Within DFT-r2SCAN, trigonal BaB<sub>12</sub>H<sub>12</sub> (barium dodecahydro-closo-dodecaborate) (P31c) (remark: signs depend on the cell's orientation) is found to have a bare electronic contribution to r<sub>33</sub> of -2.09 pm/V, a bare electronic contribution to r<sub>51</sub> of 1.04 pm/V, a bare electronic contribution to r<sub>13</sub> of 1.05 pm/V and a bare electronic contribution to r<sub>11</sub> of -0.04 pm/V. hexagonal CaO (quicklime) (P6<sub>3</sub>/mmc) (evaluated at temperature T = 600 K) was studied in DFT-r2SCAN, where its cubic anharmonic force as a percentage of the harmonic force at classical thermal displacements equals 23, its percent 4-phonon contribution to τ⁻¹ of heat-carrying phonons equals 12 and its 100 × κ<sub>C</sub>/(κ<sub>P</sub> + κ<sub>C</sub>) equals 1. P-type transport in orthorhombic CoPSe (cobalt phosphoselenide) (Pbca) was studied in r2SCAN + SOC (remark: The undoped crystal's own electrons and holes change the coefficient by 10 μV/K or more up to 10¹⁹ per cm³ at 900 K, and the second set's often at heavier doping and lower temperature too. Those values hang on the gap, and on giving electrons and holes the same relaxation time. r2SCAN usually makes a gap too narrow. HSE06 gives these bands a gap of 1.45 eV), where its S (300 K, doping 1e+18 cm⁻³) equals 544 uV/K, its S (300 K, doping 1e+19 cm⁻³) equals 347 uV/K, its S (300 K, doping 1e+20 cm⁻³) equals 164 uV/K and its S (300 K, doping 1e+21 cm⁻³) equals 58 uV/K. Within r2SCAN + SOC, BaIrIn4 (Pmma) (remark: The undoped crystal's own electrons and holes change the coefficient by 10 μV/K or more up to 10²⁰ per cm³ at 300 K, up to 10²¹ at 600 K and up to 10²¹ at 900 K, and the second set's often at heavier doping and lower temperature too. Those values hang on the overlap, and on giving electrons and holes the same relaxation time. HSE06 gives these bands no gap) is found to have an intrinsic S<sub>aa</sub>(300 K) of 16 uV/K, an intrinsic S<sub>aa</sub>(600 K) of 28 uV/K, an intrinsic S<sub>aa</sub>(900 K) of 31 uV/K, an intrinsic b-axis thermopower at 300 K of 3 uV/K, an intrinsic b-axis thermopower at 600 K of 6 uV/K and an intrinsic b-axis thermopower at 900 K of 9 uV/K.